Formula, Space group, System, Method, Remark, Result
TaAgAl, Imma, -, DFT-r2SCAN, -, calculated density 10.75 g cm⁻³; average nearest-neighbor distance 2.700 angstrom; unit-cell edge length a 5.193 angstrom; b 5.227 angstrom; length of lattice vector c 7.187 angstrom; mean Ag-site bond distance (CN = 6) 2.581 angstrom
AgScS2, "P-421m, No. 113", -, DFT-r2SCAN, -, "min. optical phonon freq. at Γ (imag. as negative) 42.14 cm^-1; direction-averaged lattice contribution to the thermal conductivity at 300 K 1.562 W m⁻¹ K⁻¹; lattice thermal conductivity perpendicular to the c axis at 300 K 1.480 W m⁻¹ K⁻¹; κ_L along the c axis at 300 K 1.728 W m⁻¹ K⁻¹; isotopically pure lattice thermal conductivity κ_pure at 300 K, averaged over x, y and z 1.566 W m⁻¹ K⁻¹"
ordered In0.25Ga0.75N, "R3m, No. 160", -, DFT-r2SCAN, -, V/N 12 Å3/atom
SiN, Pnnm, -, DFT-PBEsol, -, E_form -0.9 eV per atom
AlB3N4, "P-43m, No. 215", -1.5% uniaxial strain along [110], LMBJ, -, calculated minimum direct band gap 4.956 eV
ordered MgSe0.5Te0.5, "R-3m, No. 166", +0.5% uniaxial strain along [1-100], DD-RSH-CAM, -, calculated minimum direct band gap 2.092 eV
ordered Si0.5Ge0.5, "P63mc, No. 186", -, DFT-r2SCAN, -, min. optical phonon freq. at Γ (imag. as negative) 43.62 cm^-1
Al7As2Sb5, "R3m, No. 160", -2% uniaxial strain along [11-20], DFT-PBEsol, -, "energy relative to the unstrained structure 2.911 meV atom⁻¹; σ (uniaxial, tension positive) -1.722 GPa"
γ-AlTi, "P4/mmm, No. 123", -3% uniaxial strain along [001], DFT-HSE06, -, "DOS near E_F (about ±0.2 eV) 0.574 states/eV per atom; mean carrier speed at the Fermi energy 5.364 10⁵ m/s; energy relative to the unstrained structure 7.208 meV atom⁻¹; σ (uniaxial, tension positive) -3.900 GPa"
SnCoGe, F-43m, -, DFT-HSE06, -, calculated bandgap energy 0.0 eV
PtTa4, "C2/m, No. 12", -, r2SCAN+SOC, -, DOS near E_F (about ±0.4 eV) 0.801 states/eV per atom
Cs2Rb2AuI2Br, Cmmm, -, PET-MAD-S 1.6+D3(BJ) (machine-learned potential), -, bulk modulus K 11 GPa
wurtzite ZnSe, P63mc, +1.8% shear strain between [11-20] and [1-100], DFT-r2SCAN, -, energy relative to the unstrained structure 0.710 meV atom⁻¹; shear stress 0.544 GPa
C49 TiSi2, "Cmcm, No. 63", +1% biaxial strain in the (100) plane, DFT-r2SCAN, without LO-TO splitting, ω_max(Γ) 466 cm^-1
Ta2Nb, "Fd-3m, No. 227", -, DFT-HSE06, -, E_form 0.1 eV per atom
SiSSe, Ima2, -1% biaxial strain in the (010) plane, PET-OMAD-S+D3(BJ) (machine-learned potential), doubtful: it relaxed to a cell whose proportions differ from the given one's by over 8%, min. optical phonon freq. at Γ (imag. as negative) 62.53 cm^-1